crystal	space group	system	method	result
MnZnCl4	C2/m	2D sheet, 1L	rVV10	cleaving energy 0.25 J m⁻²
Na4IrO4	I4/m	-	SevenNet-0 (machine-learned potential)	mean atomic volume 14.2 Å^3/atom
potassium molybdate(VI)	Fd-3m	neutral O self-interstitial, 28-atom host supercell, chemical potentials taken from the elemental phases	PBEsol	formation energy E_f 0.93 eV
Fe2Co	Fmmm	-	WC	magnetization M 2.27 μB/atom